First-principles data

formula & symmetry & method & ΔE$_f$ [eV atom⁻¹] \\
\hline
Ti$_2$ZrN$_3$ & Immm, orthorhombic & SevenNet-l3i5 (machine-learned potential) & -1.7 \\